DFT results

KNH<sub>2</sub>SO<sub>3</sub>(010) surface (No. 57), terminated by 2 O over 2 H by r²SCAN → filled surface-state position with respect to the VB maximum 0.24 eV, tensile surface stress τ averaged over in-plane directions 0.1 N/m
tetragonal In<sub>2</sub>S<sub>3</sub>(110) surface, terminated by a half-occupied layer of In over In<sub>3</sub>S<sub>6</sub> by r²SCAN → filled surface-state position with respect to the VB maximum 0.25 eV, tensile surface stress τ averaged over in-plane directions 0.1 N/m
BaMnB<sub>2</sub>O<sub>5</sub>(001) surface (No. 14), terminated by Mn over O by r2SCAN+U → filled surface-state position with respect to the VB maximum 0.34 eV, onset of empty surface states below the bulk CB edge 0.50 eV, tensile surface stress τ averaged over in-plane directions 0.3 N/m
MnSc<sub>2</sub>Se<sub>4</sub>(110) surface (No. 227), terminated by a half-occupied layer of Se over a half-occupied layer of Sc, a half-occupied layer of Se and MnScSe<sub>2</sub> by r²SCAN → filled surface-state position with respect to the VB maximum 0.43 eV, tensile surface stress τ averaged over in-plane directions -0.1 N/m